Computed values

Compound	Space group	Functional	Cell volume per atom [Å^3/atom]
InB3N4	Amm2	rVV10	11.8